First-principles data

ordered Sn0.375Si0.125Ge0.5 (space group R3) (+2% biaxial strain parallel to (0001)) was studied in DFT (r2SCAN), where its average DOS within approximately ±0.2 eV of the Fermi level equals 0.289 states/eV per atom, its E_strain equals 5.548 meV atom⁻¹ and its direction-averaged in-plane stress σ_ip (positive for tension) equals 1.852 GPa.
Within DFT (PBEsol), Ti2Mo2CN (space group I-4m2) (at p = 12 GPa) is found to have an average DOS within approximately ±0.2 eV of the Fermi level of 0.769 states/eV per atom.
ordered Ga0.5Al0.5PN2 (space group Pmm2) (same cell size and shape as GaAlB2N4) was studied in PBE+D3(BJ), where its average DOS within approximately ±0.2 eV of the Fermi level equals 0.262 states/eV per atom.
Within MS2, NaIn (space group Pm-3m) is found to have an average DOS within approximately ±0.2 eV of the Fermi level of 0.510 states/eV per atom and a Fermi-surface average of v_F of 10.53 10⁵ m/s.
TiTaRu2 (space group Fm-3m) was studied in DFT-LDA (remark: doubtful), where its average DOS within approximately ±0.2 eV of the Fermi level equals 0.842 states/eV per atom.
Within DFT (PBEsol), ZrCr3B2 (space group P6/mmm) is found to have an average DOS within approximately ±0.2 eV of the Fermi level of 0.642 states/eV per atom.
MnFeCo3Pt3 (space group R-3m) was studied in WC, where its average DOS within approximately ±0.2 eV of the Fermi level equals 1.017 states/eV per atom, its spin polarisation in the vicinity of the Fermi level equals -37.21 % and its largest on-site spin moment equals 2.950 μB.
Within DFT (r2SCAN), WMoIrPt (space group Pmm2) (+2% uniaxial strain along [001], other dimensions held) is found to have an average DOS within approximately ±0.2 eV of the Fermi level of 0.487 states/eV per atom, a Fermi-surface average of v_F of 5.597 10⁵ m/s, an E_strain of 10.26 meV atom⁻¹ and a longitudinal stress in uniaxial tension (+) or compression (−) of 10.51 GPa.
FePt2Li (space group P4/mmm) (same cell size and shape as FePt2Ni) was studied in rSCAN, where its average DOS within approximately ±0.2 eV of the Fermi level equals 0.580 states/eV per atom, its Fermi-surface average of v_F equals 4.702 10⁵ m/s, its spin polarisation in the vicinity of the Fermi level equals -47.49 % and its largest on-site spin moment equals 3.330 μB.
SnSb (space group P-6m2) (same cell size and shape as PbSb) was studied in LAK, where its average DOS within approximately ±0.2 eV of the Fermi level equals 0.631 states/eV per atom.
NiRu (space group P4/mmm) (on the lattice of NiFe) was studied in DFT (r2SCAN), where its average DOS within approximately ±0.2 eV of the Fermi level equals 1.055 states/eV per atom, its Fermi-surface average of v_F equals 4.689 10⁵ m/s and its largest on-site spin moment equals 0.000 μB.
SnSi2CGe2 (space group Imm2) (+2.4% biaxial strain in the (010) plane) was studied in DFT (PBE), where its average DOS within approximately ±0.2 eV of the Fermi level equals 0.022 states/eV per atom, its E_strain equals 12.42 meV atom⁻¹ and its direction-averaged in-plane stress σ_ip (positive for tension) equals 4.147 GPa.
Within optB88-vdW, dyscrasite (Ag3Sb) (space group Pmm2) (uniaxial [001] strain of +2%) is found to have an average DOS within approximately ±0.2 eV of the Fermi level of 0.318 states/eV per atom, a Fermi-surface average of v_F of 8.710 10⁵ m/s and a longitudinal stress in uniaxial tension (+) or compression (−) of 0.610 GPa.
ordered Sn0.625Si0.375 (space group P3m1) (at p = 2 GPa) was studied in LDA+SOC, where its average DOS within approximately ±0.2 eV of the Fermi level equals 0.192 states/eV per atom.
TaMo (space group Cmmm) (+1.5% biaxial strain in the (100) plane) was studied in DFT (r2SCAN), where its average DOS within approximately ±0.2 eV of the Fermi level equals 0.726 states/eV per atom and its Fermi-surface average of v_F equals 6.525 10⁵ m/s.
Within DFT (PBE), ZnCNi3 (space group Pm-3m) is found to have an average DOS within approximately ±0.2 eV of the Fermi level of 0.826 states/eV per atom.
Within DFT-LDA, VSSe (space group P3m1) (+1.6% biaxial strain in the (0001) plane, other dimensions held) is found to have an average DOS within approximately ±0.2 eV of the Fermi level of 0.843 states/eV per atom and a largest on-site spin moment of 0.004 μB.
HfN (space group Fm-3m) (same cell size and shape as NbN) was studied in DFT-LDA, where its average DOS within approximately ±0.2 eV of the Fermi level equals 0.264 states/eV per atom and its Fermi-surface average of v_F equals 12.21 10⁵ m/s.
Within DFT (PBE), Ti2PdPtSi4 (space group Pm) (on the lattice of Ti2PdNiSi4) (remark: doubtful) is found to have an average DOS within approximately ±0.2 eV of the Fermi level of 0.242 states/eV per atom.
Within WC, RuCoNiSi6 (space group I4mm) is found to have an average DOS within approximately ±0.2 eV of the Fermi level of 0.396 states/eV per atom.
Within DFT (PBEsol), Cu2AuAl (space group F-43m) (on the lattice of Cu2AuSn) is found to have an average DOS within approximately ±0.2 eV of the Fermi level of 0.290 states/eV per atom and a Fermi-surface average of v_F of 11.82 10⁵ m/s.
Within DFT (PBE), Ti2WNbRu4 (space group Pmmm) is found to have an average DOS within approximately ±0.2 eV of the Fermi level of 0.871 states/eV per atom, a shear modulus (VRH average) of 94.29 GPa and a Young's modulus (Voigt–Reuss–Hill average) of 250.2 GPa.
MoAg (space group R-3m) was studied in DFT (PBEsol), where its average DOS within approximately ±0.2 eV of the Fermi level equals 0.776 states/eV per atom.
Within PBE+D3(BJ), Sn3Se4Te2 (space group P-3m1) (+1% biaxial strain parallel to (0001)) (remark: doubtful: the k-mesh, or the interpolation on it, may be too coarse) is found to have an average DOS within approximately ±0.2 eV of the Fermi level of 0.274 states/eV per atom.